compound; symmetry; system; theory; remark; work function [eV]
Mo2NbW4(010) surface; No. 42; slab thickness = 8.9 Å; r2SCAN; -; 4.73
La2CoMnO6; P21/c; (010) surface, 10.8 Å film; SOGGA; -; 4.52
CaGaPt2Sn(101) surface; No. 129; slab thickness = 7.9 Å; r2SCAN+SOC; -; 3.42
Ir3Sn2Ti2(11-20) surface; No. 160; slab thickness = 6.6 Å; PBEsol; -; 4.39
Co2YZn(11-20) surface; No. 160; slab thickness = 8.0 Å; HISS; doubtful; 3.74
GeScTe(100) surface; No. 129; slab thickness = 13.4 Å; PBEsol; -; 4.37
Cl3LiZn; -; neutral V_Li in a sheet, 40-atom host supercell; r2SCAN+rVV10; doubtful; 8.07
Ir2Rh(001) surface; No. 141; slab thickness = 5.7 Å; TASK; -; 4.81
Cu2RuTa(100) surface; No. 139; slab thickness = 5.4 Å; N12; -; 4.22
Ca3Pd2(101) surface; No. 127; slab thickness = 14.5 Å; vdW-DF-C09; -; 2.23
GePtSi2Zr2; -; (100) surface slab, roughly 8 angstroms thick, using the ordered phase's crystallographic axes; PBEsol; -; 4.21
MgN6Ti5(010) surface; No. 12; slab thickness = 4.5 Å; r2SCAN; -; 3.49